transition-state theory on HSE06-D3(BJ)//r2SCAN+rVV10 predicts that the reaction PH3(g) → PH2* + H* (dissociative adsorption; PH2 goes to the N atom and H to the In atom) at two bonded surface atoms (bare In and bare N) on unpassivated clean InN(10-10) surface (1.61 nm² cell) (remark: r2SCAN+rVV10 missed its lab check on barriers) has a log10 of the reaction rate per free site in s⁻¹ from the gas at 1 Torr and 550 °C of 4.6, a log10 of the reaction rate per free site in s⁻¹ from the gas at 1 Torr and 700 °C of 4.2, a base-10 logarithm of the rate constant (s⁻¹) at 400 °C, with the adsorbed state as the initial state of 6.9, a base-10 logarithm of the rate constant (s⁻¹) at 550 °C, with the adsorbed state as the initial state of 7.8 and a base-10 logarithm of the rate constant (s⁻¹) at 700 °C, with the adsorbed state as the initial state of 8.4.
transition-state theory on rev-vdW-DF2//r2SCAN+rVV10 gives the reaction OH* + MeOH → OMe* + H2O (surface group's replacement) on hydroxylated β-Ga2O3(010), with 5.8 terminal OH and 5.8 bridging OH per nm² (1.37 nm² cell) (remark: not checked against measurements; the barrier may be largely the molecule's release from another site; the products lie above the transition state) a log10 of the reaction rate per free site in s⁻¹ from the gas at 1 Torr and 100 °C of 3.8, a log10 of the reaction rate per free site in s⁻¹ from the gas at 1 Torr and 200 °C of 3.2, a log10 of the reaction rate per free site in s⁻¹ from the gas at 1 Torr and 300 °C of 2.8, a log10 of the reaction rate per free site in s⁻¹ from the gas at 1 Torr and 400 °C of 2.6, a base-10 logarithm of the rate constant (s⁻¹) at 100 °C, with the adsorbed state as the initial state of 5.6 and a base-10 logarithm of the rate constant (s⁻¹) at 200 °C, with the adsorbed state as the initial state of 7.1.
transition-state theory on rev-vdW-DF2//r2SCAN+rVV10 gives the etch step (*O)SiF3 + CF3(g) → *OCF3 + SiF3(g) (CF3• breaking the last Si-O back bond, from the O side; once the site has reacted with 1 HF) on a-SiO2 surface, F surface density 4.1 nm⁻² (at a site where one Si atom starts bonded to F at 1.56, F at 1.56, F at 1.57, O at 1.60 Å, 1.45 nm² cell) (remark: r2SCAN+rVV10 missed its lab check on barriers; one patch of a glass that a learned potential made; one site of one small amorphous model; semilocal DFT tends to lower or remove radicals' barriers; the surface is metastable, as it has a lower form) a log10 of the reaction rate per free site (s⁻¹) from the gas at 1 Torr and 25 °C of -33.0, a log10 of the reaction rate per free site (s⁻¹) from the gas at 1 Torr and 250 °C of -18.2 and a log10 of the reaction rate per free site (s⁻¹) from the gas at 1 Torr and 600 °C of -10.1.
transition-state theory on RPBE//r2SCAN+rVV10 predicts that the reaction O-AlMeCl* + H2O → O-AlCl(OH)* + CH4 (co-reactant's ligand exchange; following O-H* + AlMe2Cl → O-AlMeCl* + CH4; the grafted Al is bonded to two O and one OH of the surface) on hydroxylated m-ZrO2(001) surface with 7.5 nm⁻² of bridging OH (1.07 nm² cell) (remark: r2SCAN+rVV10 missed its lab check on barriers; a higher saddle may lie on the way; the barrier may be largely the molecule's release from another site) has a log10 of the reaction rate per free site (s⁻¹) from the gas phase at 1 Torr and 200 °C of -3.4, a log10 of the reaction rate per free site (s⁻¹) from the gas phase at 1 Torr and 300 °C of -2.5, a log10 of the reaction rate per free site (s⁻¹) from the gas phase at 1 Torr and 400 °C of -1.8, a log_10 k(100 °C) for barrier crossing by the adsorbed reactant (k in s⁻¹) of 2.7, a log_10 k(200 °C) for barrier crossing by the adsorbed reactant (k in s⁻¹) of 4.8 and a log_10 k(300 °C) for barrier crossing by the adsorbed reactant (k in s⁻¹) of 6.2.